Simulation summary

| Compound | Symmetry | System | Theory | Remark | Result |
|---|---|---|---|---|---|
| Re₂YGeC | Cmcm | - | r2SCAN | - | density 11.29 g/cm^3; ⟨d_NN⟩ 2.213 Å; lattice constant a 3.982 Å; b-axis length 10.86 Å; cell parameter along the c axis 7.430 Å; average distance between Ge and its 6 nearest neighbours 2.524 Å |
| ZnMg₂O₃(001) slab | Immm | d_slab = 18.1 Å | PBEsol | - | VBM depth below vacuum 4.43 eV |
| ordered Ta₀.₅Nb₀.₅C | P6̄m2 | - | PBE | without LO-TO splitting | highest Γ-point phonon frequency 674 cm^-1 |
| Au₄Cr(110) slab | I4/m | d_slab = 4.6 Å | PBE | - | ⟨d_NN⟩ 2.768 Å; film thickness measured between the outermost atomic centers 3.331 Å; separation of the closest pair of atoms 2.753 Å |
| Ag₃LaBa₂O₇ | Pmmm | - | revPBE | - | N(E) within ~0.4 eV of E_F 0.276 states/eV per atom |
| rock-salt YS | Fm-3m | (001) surface, 5.5 Å film | PBEsol | - | specific surface energy 0.64 J/m² |
| In6Al2As5PSb2 | Imm2 | - | PET-MAD-S 1.6 (machine-learned potential) | - | cell volume per atom 28.2 Å^3/atom |
| PtSnS₂Se₂ | P2/m | neutral vacant Se site (Va_Se), cell size N_atoms = 24 | r2SCAN+D3(BJ) | - | mean radial displacement of the defect's first coordination shell (positive outward) 0.071 Å; maximum host-atom displacement Δr_max 0.238 Å |
| ordered In₀.₅Al₀.₂₅Ga₀.₂₅As₀.₂₅Sb₀.₇₅ | Amm2 | Cd-on-Ga substitution (Cd_Ga), 1 out of 4 | PBE | doubtful: it includes the strain energy of another functional's geometry | energy of substitution 0.35 eV |
| InGaSe2 | P3m1 | sheet, 3 layers | PBE+D3(BJ) | - | cleaving energy 0.31 J/m² |
| HfTiSi4 | Amm2 | (010) surface, 5.4 Å film | AM05 | - | N(E) within ~0.2 eV of E_F 0.800 states/eV per atom |
| CdPb3Se4 | Pm-3m | - | optB88-vdW | - | formation energy -0.58 eV/atom |
| Mo | - | (110) film, thickness ≈ 9 Å | PBE | - | N(E) within ~0.2 eV of E_F 0.981 states/eV per atom |
| Mg2HfSiO6 | R3 | - | PBEsol | - | lattice constant a 5.059 Å; cell parameter along the c axis 13.49 Å |
| NbTi₂N₃ | I4/mmm | neutral vacant Nb site (Va_Nb), cell size N_atoms = 30 | r2SCAN | - | N(E) within ~0.4 eV of E_F 0.366 states/eV per atom |
| NbWTe2Se2 | - | sheet | MACE-MPA-0 (machine-learned potential) | - | mixing enthalpy ΔH_mix with respect to NbWSe₄ and NbWTe₄ in the same 2D structure 0.446 meV/atom |
| hcp Au(0001) slab | - | d_slab = 7.3 Å | r2SCAN | doubtful | N(E) within ~0.2 eV of E_F 0.291 states/eV per atom |
| BaHfSbBi | R3m | (11-20) surface, 6.6 Å film | PBE | - | specific surface energy 0.61 J/m² |
| SnGe₂Sb₂Te₆ | Cm | Bi-on-Ge substitution (Bi_Ge) (site 1 of 2), 1 out of 6 | PET-MAD-S 1.6 (machine-learned potential) | doubtful: it includes the strain energy of another functional's geometry | energy of substitution -0.16 eV |
| AlGaScN₃(010) slab | Imm2 | d_slab = 4.3 Å | PBEsol | - | ⟨d_NN⟩ 2.067 Å; film thickness measured between the outermost atomic centers 2.308 Å; separation of the closest pair of atoms 2.026 Å |
| InGaAl2O6 | P-3m1 | (10-10) surface, 5.5 Å film | HSE06@PBE | - | E_vac − E_CBM 4.23 eV |
| Pt₃AlLa₂ | R3̄m | - | PET-OMat-S (machine-learned potential) | - | cell volume per atom 20.3 Å^3/atom |
| YNbO4 | P21 | (100) surface, 15.3 Å film | optB86b-vdW | doubtful: it includes the strain energy of another functional's geometry | specific surface energy 1.32 J/m² |
| ordered Cd₀.₅Hg₀.₂₅Zn₀.₂₅S | P3m1 | - | PBEsol | - | single-crystal elastic constant C13 46.48 GPa; single-crystal elastic constant C33 112.4 GPa; single-crystal elastic constant C44 16.21 GPa |